An In atom (bonded to 5 O at 2.04 to 2.20 Å) in amorphous InGaZnO4 with a low mass density of 4.75 g cm⁻³ (sample 6, generated by quenching, no defect introduced) was studied in HSE06 on r²SCAN geometries (remark: such values missed their lab check, which had only other elements; a learned potential made the glass), where its quadrupole coupling C_Q of ¹¹⁵In equals -163 MHz.